With r²SCAN+rVV10, we obtain for TiAs in Fm-3m a largest atomic magnetic moment of 0.36 μB, a spontaneous magnetization of 0.00 T, a magnitude of the spin polarisation of the Fermi-level density of states of 0.00 % and a min(E_non-FM) − EFM of -6 meV per magnetic atom.

Calculations on Li3Ca2SbO6 in C2/m with DFT (r2SCAN) yield a crystal density of 3.80 g/cm^3, a decomposition energy ΔEd (compound minus competing phases) of 24 meV/atom and an E_coh per atom of 4.77 eV per atom.

With DFT (r2SCAN), we obtain for Hf3O4H4 in Pmmn a shear elastic modulus of 68 GPa and a Young's modulus of 179 GPa.

With r²SCAN+rVV10, we obtain for FeAuSe2 in Ibam a largest atomic magnetic moment of 3.32 μB, a spontaneous magnetization of 0.00 T, a magnitude of the spin polarisation of the Fermi-level density of states of 0.00 % and a min(E_non-FM) − EFM of -297.9 meV per magnetic atom.

With DFT (r2SCAN), we obtain for PdAl2O4 in C2/m a calculated minimum direct band gap of 0.25 eV.

Calculations on Ni5Pt6 in P1 with DFT (r2SCAN) yield a magnetic moment of 0.60 μB/atom.

Calculations on SmBiMoO5 in P4/m with r²SCAN+rVV10 yield a volume of 14.1 Å3/atom.

With DFT (r2SCAN), we obtain for Ca2Y2O5 in C2/m a volume of 15.4 Å3/atom.

Calculations on Ti2VAl in Fm-3m (no spin) with DFT (r2SCAN) yield a ΔHf of -0.17 eV per atom.

Calculations on C28H2O10N28S4 in P-1 with HSE06+D3 yield a calculated minimum direct band gap of 3.39 eV, a crystal density of 1.86 g/cm^3 and a decomposition energy ΔEd (compound minus competing phases) of 476 meV/atom.

With r²SCAN+rVV10, we obtain for NbP2Se7 in Pbam a crystal density of 4.46 g/cm^3, a decomposition energy ΔEd (compound minus competing phases) of -4 meV/atom and an E_coh per atom of 3.64 eV per atom.

Calculations on Zr7B3 in R-3m with DFT (r2SCAN) yield a crystal density of 6.37 g/cm^3, a decomposition energy ΔEd (compound minus competing phases) of 17 meV/atom, an E_coh per atom of 6.30 eV per atom and a DOS(EF) of 0.50 per eV per atom.

With DFT (r2SCAN), we obtain for the (01-13) facet of Nb2V4O9 in P3c1 (remark: may be polar) a γ_surf of 1.47 J/m².

Calculations on GeSbSe4 in Imm2 with r²SCAN+rVV10 yield a crystal density of 4.98 g/cm^3, a decomposition energy ΔEd (compound minus competing phases) of 24 meV/atom and an E_coh per atom of 3.19 eV per atom.

Calculations on Fe3Rh4In in Im-3m with DFT (r2SCAN) yield a calculated band gap of 0.00 eV.

With r²SCAN+U, we obtain for Li2RuWO6 in R3 a crystal density of 6.57 g/cm^3, a decomposition energy ΔEd (compound minus competing phases) of 79 meV/atom and a DOS(EF) of 0.22 per eV per atom.